Simulation summary

r2SCAN+rVV10 predicts that one HF molecule on free-standing graphene with a 16-atom hole (four rings, fused as in pyrene) whose 10 rim atoms are replaced by O (in its physisorption well) has a COM distance from the sheet midplane of 1.90 angstrom, an in-plane distance from the molecule's centre of mass to the defect centre of 2.65 angstrom, an angle between the line from the molecule's F to its H and the normal that points away from the sheet of 147 degrees, a Bader charge of the molecule of -0.02 e, a minimum distance between H of the molecule and O of the sheet of 1.86 angstrom and a F-H bond length in the molecule of 0.938 angstrom.
r2SCAN+rVV10 predicts that a lone CO₂ molecule on free-standing monolayer 1H-MoS₂ with a hole of one ring made by removing three Mo and three S columns (chemisorbed) (remark: one such state, which may not be the lowest) has a COM distance from the sheet midplane of 0.02 angstrom, an in-plane distance from the molecule's centre of mass to the defect centre of 1.52 angstrom, an acute angle of the molecular axis to the layer normal of 90 °, a Bader charge of the molecule of -1.05 e, a minimum distance between O of the molecule and Mo of the sheet of 1.97 angstrom and a minimum distance between C of the molecule and S of the sheet of 1.89 angstrom.